First-principles data

crystal; symmetry; system; functional; remark; apparent carrier concentration from the magnitude of the mean Hall coefficient at 295 K [×10²² cm⁻³]; μ_H/λ at 295 K (mean free path λ in nm) [cm2/V·s]
H₂Na₂Pd; I4/mmm, no. 139; r2SCAN structure; PBEsol + Boltzmann transport with a constant mean free path; "the same calculation in r2SCAN missed its lab check; so anisotropic that a polycrystal's value can lie far from the mean"; 0.244; 4.80
Ge₃Lu₃Ni₂; Cmcm, no. 63; r2SCAN structure, axes a < b < c; r²SCAN + Boltzmann transport with a constant mean free path; "this method missed its lab check; so anisotropic that a polycrystal's value can lie far from the mean"; 1.25; 1.72
NaTl; P63/mmc; r2SCAN structure; LAK + Boltzmann transport with a constant mean free path; "the same calculation in r2SCAN missed its lab check; so anisotropic that a polycrystal's value can lie far from the mean"; 0.0899; 12.1
InLu₂Pd₂; P4/mbm, no. 127; r2SCAN structure; r²SCAN + SOC + Boltzmann transport with a constant mean free path; the same calculation in r2SCAN missed its lab check; 3.60; 0.862
B₂BeIr₅Mg₂; P4/mbm, no. 127; r2SCAN structure; LAK + Boltzmann transport with a constant mean free path; "the same calculation in r2SCAN missed its lab check; may not be converged; so anisotropic that a polycrystal's value can lie far from the mean"; 3.47; 1.48
Ge₂LaPd₂; I4/mmm, no. 139; r2SCAN structure; r²SCAN + Boltzmann transport with a constant mean free path; this method missed its lab check; 8.35; 0.606
Cd₃Y; Fm3̄m, no. 225; r2SCAN structure; r²SCAN + Boltzmann transport with a constant mean free path; this method missed its lab check; 1.46; 2.77
AlAu₂; Pnma, no. 62; r2SCAN structure, axes b < a < c; r²SCAN + Boltzmann transport with a constant mean free path; this method missed its lab check; 2.18; 1.91
antiperovskite CSc₃Tl; -; r2SCAN structure; PBEsol + Boltzmann transport with a constant mean free path; "the same calculation in r2SCAN missed its lab check; its Fermi surface is small, so slight doping could change this greatly"; 0.0575; 2.95
Cd₂Rb₅Tl₁₁; Amm2, no. 38; r2SCAN structure, axes a < c < b; r²SCAN + SOC + Boltzmann transport with a constant mean free path; "the same calculation in r2SCAN missed its lab check; may not be converged; so anisotropic that a polycrystal's value can lie far from the mean"; 0.0686; 7.87
Ca₅Pd₂; C2/c, no. 15; r2SCAN structure, axes b < c < a; r²SCAN + Boltzmann transport with a constant mean free path; "this method missed its lab check; the bands' parts of the mean Hall coefficient nearly cancel, so unequal scattering could change even its sign"; 1.76; 1.33
Rh5Si3; Pbam; r2SCAN structure, axes c < a < b; r²SCAN + SOC + Boltzmann transport with a constant mean free path; the same calculation in r2SCAN missed its lab check; 2.65; 1.16